DFT results

RPBE on r²SCAN geometries gives Ti impurity in Ni3Si (Pm-3m) (rich limits from the elemental reference phases or the onset of spontaneous vacancy formation, neglecting secondary compound phases) (remark: the same calculation in r2SCAN missed its lab check; this route is in doubt) an activation energy for Ni-vacancy-mediated diffusion at equilibrium under Ni-rich conditions, referenced to the most stable site of 3.69 eV and an equilibrium Ea for Ni-vacancy-assisted diffusion from the ground-state site, Si-rich of 1.63 eV.